Ru(10-15): Ru(CH3C(CH)C(CH2)CH3)(CO)3* -> Ru(CO)3* + CH3C(CH)C(CH2)CH3*
functional: rev-vdW-DF2
Ru-C distance in the transition state (breaking bond): 3.15 Å
magnitude of the transition state's imaginary frequency (rigid slab): 51 cm-1
net Bader charge on the adsorbate in the transition state: -1.16 e
zero-point correction to the forward barrier: -0.03 eV